{"formula": "interstitial B at the Σ9 (221)[1-10] symmetric tilt grain boundary in fluorite CoSi2", "case": "0.79 solute atoms per nm²", "xc": "RPBE", "remark": "not checked against measurements; the solute's site lies off the boundary plane", "energy of segregation from the same kind of site in bulk CoSi2 to the most stable site (negative if bound) [eV]": -0.07}